First-principles data

According to SCAN, NbSn2PtTe4Se4 (P2/m) has a DOS near E_F (about ±0.4 eV) of 0.449 states/eV per atom.
At the rev-vdW-DF2 level, a Nb_Ta center (site 1 of 2) in Ta₃PbS₆ (P6₃/mcm) (1 in 12) shows a DOS near E_F (about ±0.4 eV) of 0.321 states/eV per atom.
At the r²SCAN level, Ru₂Co₃Ni₅Ag₆ (P1) shows a DOS near E_F (about ±0.4 eV) of 0.854 states/eV per atom, a degree of spin polarisation around E_F of -58.17 % and a maximum local spin moment of 2.078 μ_B.
According to SOGGA, Sb substituting for Ru in NbRu2Al (Fm-3m) (1 in 16) has a DOS near E_F (about ±0.4 eV) of 0.457 states/eV per atom.
According to PBEsol, YNi4SnAl2 (C2/m) has a DOS near E_F (about ±0.4 eV) of 0.637 states/eV per atom.
At the HSE06 level, NiSn₂ (Fm3̄m) (remark: doubtful) shows a DOS near E_F (about ±0.4 eV) of 0.279 states/eV per atom.
At the HISS level, a Hf_Zr center (site 1 of 2) in Zr₂WTi₂C₅ (R3m) (1 in 8) shows a DOS near E_F (about ±0.4 eV) of 0.161 states/eV per atom.
According to BEEF-vdW, a Vac_Al⁰ center in Y₃Al₂ (P4/mbm) (30-atom cell) has a DOS near E_F (about ±0.4 eV) of 1.248 states/eV per atom.
According to r2SCAN+D3(BJ)-ATM, a Zn_Sn center (site 4 of 4) in Au₂InSn₃ (P6̄m2) (1 in 18) (remark: doubtful) has a DOS near E_F (about ±0.4 eV) of 0.435 states/eV per atom.
At the BEEF-vdW level, HfZrBiSb (P3̄m1) shows a DOS near E_F (about ±0.4 eV) of 0.430 states/eV per atom.
At the r2SCAN+D3(BJ)-ATM level, a Hf_Y center (6-fold site) in Y₅In₃ (C2/c) (1 in 20) (remark: doubtful: the average over energy may be far from the value at the Fermi level itself, and can even change the other way) shows a DOS near E_F (about ±0.4 eV) of 0.800 states/eV per atom.
According to LDA, MgCu₄Bi (F4̄3m) has a DOS near E_F (about ±0.4 eV) of 0.305 states/eV per atom.
At the PBEsol level, Ge10Sn3SiC2 (Cm) shows a DOS near E_F (about ±0.4 eV) of 0.186 states/eV per atom and an E_mix (ref. Ge₅Si₂C and Ge₅Sn₂C, both Cmm2) of 13.93 meV per atom.
At the r²SCAN level, HfNb₂Mo (F4̄3m) shows a DOS near E_F (about ±0.4 eV) of 1.355 states/eV per atom.
According to r²SCAN, a Cd_Mg center (next to 10 Mg) in CaMg₁₁Pd (C2/m) (9.09% Cd) has a DOS near E_F (about ±0.4 eV) of 0.428 states/eV per atom.
At the MS0 level, Bi substituting for As (next to 4 Y and 2 Zr) in Y3ZrAs4 (Cmmm) (1 in 16) shows a DOS near E_F (about ±0.4 eV) of 0.252 states/eV per atom.
According to r²SCAN, a Ta_Pu center in SrPuO₄ (R3̄m) (25% Ta) (remark: doubtful) has a DOS near E_F (about ±0.4 eV) of 0.139 states/eV per atom and a degree of spin polarisation around E_F of 87.22 %.
At the r2SCAN+SOC level, a neutral Ti-on-Si antisite in TaTi2C2Si (P-3m1) (48-atom cell) shows a DOS near E_F (about ±0.4 eV) of 0.321 states/eV per atom.
According to HSEsol, VPd₂Ag (P4/mmm) has a DOS near E_F (about ±0.4 eV) of 0.603 states/eV per atom.
According to rVV10, ordered PtS₀.₇₅Se₁.₂₅ (Cm) has a DOS near E_F (about ±0.4 eV) of 0.238 states/eV per atom.
According to r2SCAN-L, a Pd_Ag center (8-fold site) in SrAg₄Zn (P6̄m2) (1 in 24) has a DOS near E_F (about ±0.4 eV) of 0.406 states/eV per atom.
At the BEEF-vdW level, a neutral Xe interstitial in CaLa3Se4 (Pm-3m) (32-atom cell) shows a DOS near E_F (about ±0.4 eV) of 0.582 states/eV per atom.
According to TM, a Pd_Au⁰ center (next to 4 Au and 8 Pd) in Pd₃Au₄ (Immm) (35-atom cell) has a DOS near E_F (about ±0.4 eV) of 0.822 states/eV per atom.
At the PBEsol level, Au₅Cu₂ (C2/c) shows a DOS near E_F (about ±0.4 eV) of 0.314 states/eV per atom, a VRH shear modulus G of 26.24 GPa, a polycrystalline Young's modulus (Hill) of 74.86 GPa, a Poisson's ratio (Voigt–Reuss–Hill average) of 0.426, a polycrystalline longitudinal sound velocity of 3.470 km/s and a transverse sound velocity v_t of the polycrystalline aggregate of 1.244 km/s.